- NaGeP (space group R3m): r2SCAN+rVV10 low-frequency dielectric constant 13.4